1. C6H3Cl3 (space group C2/c): r²SCAN+D3(BJ) orientationally averaged effective hole mass (harmonic average) 1.955 m_e
2. CaAg2S2 (space group P-3m1), at 5 GPa: hybrid DFT (HSE06) calculated E<sub>g</sub> (direct) 1.990 eV, orientationally averaged effective hole mass (harmonic average) 0.465 m_e, optical transition energy (median) 6.779 eV